Calculated properties

## aqueous half-reaction [IrCl5(H2O)]⁻ + e⁻ ⇌ [IrCl5(H2O)]²⁻
ωB97M-V/SMD//B3LYP-D4 with 12 explicit outer waters results
remark: the method's mean absolute error on like measurements is 0.19 V
standard potential E° vs. SHE: 1.40 V

## polar orthorhombic (Pca21) ZrO2 with In on 12.5% of the cation sites and Ta on 12.5% of the cation sites, stress-free, one quasi-random Zr24In4Ta4O64 cell, uniform polarization reversal with oxygen crossing the cation planes, through Pbcm
PBEsol results
remark: not checked against measurements
polarization switching barrier: 129.3 meV per formula unit
reaction energy of polarization switching, E_final − E_initial, without dopant rearrangement: 1.7 meV per formula unit
half of the polarisation reversal 2P_s along the c-axis: 67.6 μC/cm2

## substitutional defect (CN)_Se in an unsupported 2H-WSe2 monolayer
r2SCAN+rVV10 results
remark: a lower bound, as the guest's own compounds aren't counted; not checked against measurements
neutral formation energy, W-rich, with C from graphite and N from N2 gas: 2.41 eV
neutral formation energy, Se-rich, with C from graphite and N from N2 gas: 3.22 eV

## a-InGaZnO4 at a low density of 4.75 g/cm³, O atom (bonded to 1 In and 2 Zn; 2.96 Å from the defect) at an O vacancy holding one H (charge +1; as H on metal; the missing O was bonded to 2 Ga and 1 Zn; nearest metals Ga at 1.7 Å, Ga at 1.9 Å, Zn at 2.3 Å, Ga at 3.6 Å and In at 3.8 Å)
HSE06 on r2SCAN geometries results
remark: such values missed their lab check; a learned potential made the glass
¹⁷O quadrupole coupling C_Q (eQV_zz/h): 5.70 MHz

## dissociation of adsorbed SiCl2F into SiCl2* and F* on Si-terminated CoSi2(111)
rev-vdW-DF2 results
remark: not checked against measurements
energy change of the surface reaction, each species adsorbed on its own: 0.34 eV

## 3C-SiC (space group F-43m) with 0.926% of the C atoms replaced by Ge (4.5×10²⁰ cm⁻³), periodically doped with neutral impurities, r2SCAN cell parameters from before doping, excluding SOC
LAK on r2SCAN geometries results
remark: not checked against measurements; the valence band edge is ill-defined
calculated mean energy of the in-gap impurity band above the valence band maximum: 0.25 eV
calculated bottom of the impurity band in the band gap, measured from the valence band maximum: 0.18 eV
calculated highest energy of the in-gap dopant band relative to the VB edge: 0.34 eV
fractional occupation of the impurity band in the band gap: 100 %
fraction of the in-gap impurity band localized on Ge: 23 %
projection of the in-gap impurity band onto the atoms adjacent to Ge: 17 %

## interface between two B20 CoSi(001) slabs with 7.8 interfacial Cl atoms per nm², written bottom/top, parallel close-packed rows
r2SCAN results
remark: an idealized interface
chlorine net Bader charge per unit area: -4.9 e/nm²

## Mo_Zr point defect in suspended monolayer 1T-ZrS2
HSE06 results
remark: such sites, shapes and spins missed their lab check
total magnetic moment (spin only) in charge state +2: 0.0 μ_B
minimum Mo–S distance for defect charge +2: 2.24 Å
Bader net charge on molybdenum in charge state +2: 1.77 e
total magnetic moment (spin only) in charge state +1: 1 μ_B
minimum Mo–S distance for defect charge +1: 2.20 Å
Bader net charge on molybdenum in charge state +1: 1.69 e